First-principles data

| crystal | symmetry | method | net magnetic moment [μB per atom] |
|---|---|---|---|
| WHI2 | Imm2, orthorhombic | r2SCAN+U+rVV10 | 0.00 |
| KAlTe2 | I-4m2, tetragonal | HSEsol | 0.00 |